Calculated properties

When SrHfO3 (cubic perovskite, Pm-3m) is measured, the band gap is 6.1 eV. According to DD-r2SCANH, SrHfO3 in Cmcm has a calculated VBM–CBM gap of 5.7 eV. According to r2SCAN+D3(BJ)-ATM, monoclinic Ca6SeS5 in No. 12 (remark: doubtful) has a CBM effective mass of 0.41 mₑ. At the HISS level, RuAsO4 in I41md shows a mean density of states in a window of roughly ±0.4 eV centred on EF of 0.197 states/eV per atom. According to DFT-LDA, tetragonal Zr4SiSn in No. 97 has a mean density of states in a window of roughly ±0.2 eV centred on EF of 0.526 states/eV per atom. According to HSE06 hybrid DFT, monoclinic platinum silicide in No. 12 has a mean density of states in a window of roughly ±0.2 eV centred on EF of 0.248 states/eV per atom and a ⟨vF⟩ of 12.51 10⁵ m/s. According to EAM (force field), tetragonal Fe2Co2PtNi in No. 123 (remark: without LO-TO splitting) has a highest-frequency Γ mode without LO–TO splitting of 285 cm⁻¹. At the PET-MAD-S 1.6 (machine-learned potential) level, trigonal K2GeSnBi2 in No. 156 shows a G_Hill of 13.65 GPa, an isotropic Young's modulus in the Voigt–Reuss–Hill (VRH) scheme of 33.88 GPa, a stiffness matrix element C11 of 43.80 GPa, a stiffness matrix element C12 of 14.27 GPa, a stiffness matrix element C13 of 12.78 GPa and a stiffness matrix element C33 of 31.77 GPa. According to vdW-DF2, monoclinic Nb2CSeTe in No. 8 has a mean density of states in a window of roughly ±0.4 eV centred on EF of 0.322 states/eV per atom. At the HSE06 hybrid DFT level, triclinic GaSc3AlN5 in No. 1 shows a mean interatomic distance between scandium and its 4 nearest neighbouring atoms of 2.091 Å. At the HSEsol level, cubic ZnZrRuRh in No. 216 shows a volume per atom of 15 Å³/atom. According to HISS, MnNi4 in I4/m (remark: doubtful: it relaxed to a cell whose proportions differ from the given one's by over 8%) has a volume per atom of 12 Å³/atom. At the TASK level, hexagonal Hf2ScN in No. 194 (+2.4% uniaxial strain parallel to [11-20]) shows a calculated VBM–CBM gap of 0.0 eV. According to r2SCAN+D3(BJ)-ATM, tetragonal CsRbK4Te2H2 in No. 139 has an average high-frequency dielectric constant of 3.647, a directionally averaged long-wavelength refractive index of 1.910 and a double refraction (ne − no) of 0.002. According to HSE12s, YCu2GeP in I4mm has a mean density of states in a window of roughly ±0.2 eV centred on EF of 0.365 states/eV per atom. At the SCAN+rVV10 level, orthorhombic Pb2CdSnS4 in No. 25 (remark: doubtful: it includes the strain energy of another functional's geometry) shows a formation energy of -0.6 eV atom⁻¹. At the DFT-LDA level, triclinic ZnScAlSe3Te in No. 1 (lattice fixed to that of ZnGaAlSe3Te) shows a calculated VBM–CBM gap of 1.1 eV.